Computed values

* RbNbOI4 in C2: rev-vdW-DF2 enthalpy of formation -1.2 eV per atom
* Nb3GeH in P42/mmc: DFT-r2SCAN enthalpy of formation -0.3 eV per atom
* TcMgB₄ in Pbam, orthorhombic: DFT-r2SCAN enthalpy of formation -0.3 eV per atom
* CoBe in Pm-3m: DFT-PBEsol enthalpy of formation -0.3 eV per atom
* Pt₃Te₂ in R3̄m, rhombohedral: vdW-DF-cx enthalpy of formation -0.1 eV per atom
* CsSbCl₆ in C2/c, monoclinic: r²SCAN+rVV10 enthalpy of formation -1.4 eV per atom
* cubic LaNaCs₂Br₆: r²SCAN+rVV10 enthalpy of formation -2.1 eV per atom
* Bi₄Na₅ in I4/mmm, tetragonal: r²SCAN+rVV10 enthalpy of formation -0.3 eV per atom